{"compound": "Mo/o-Hf0.5Zr0.5O2/Mo stack in short circuit ((001)-oriented Pca2_1 film, (110)-oriented metal)", "system": "8 cation planes thick, ordered alloy, bcc Mo strained to fit the film, abrupt single-domain model, polarization counted from cubic fluorite, with W in place of all the outermost cations and 1 O added for each outermost cation at its top interface", "method": "PBEsol with a finer k-mesh on r²SCAN+rVV10 geometries", "remark": "not checked against measurements", "energy difference between the two polarisation directions (upward minus downward) [J m-2]": -0.45}
{"compound": "ferroelectric t-PbTiO3(001) (P4mm) between (001)-oriented vanadium plates with no voltage across them", "system": "16 cation planes thick, ending in TiO2 below and PbO above, bcc V strained to fit the film, abrupt single-domain model", "method": "PBEsol on r²SCAN+rVV10 geometries", "remark": "not checked against measurements; the electrode is strained by up to 7.9%", "energy difference between the two polarisation directions (upward minus downward) [J m-2]": 0.08}